Compound  Space group  Case  Theory  E_vac − E_VBM [eV]
molybdenum(IV) telluride  -  ultrathin sheet  LDA  5.15
cadmium dichloride  R-3m  ultrathin sheet, 1 ML  PBE0@PBE  9.35